DFT results

Calculations on the reaction S-S + H2 → S-H + H-S of one molecule with one S-S bond in amorphous GeS2 (at one 2.06 Å bond picked for a low transition state, for a low product and as typical, with the attacked S bonded to 1 S and 1 Ge, and the leaving S to 1 S and 1 Ge at an angle of 101° to the bond, before the molecule comes) with r2SCAN+rVV10 (remark: a learned potential made the glass) yield a partial charge of the attacked sulfur from Bader analysis of -0.30 e and a Bader charge of the leaving sulfur of -0.30 e.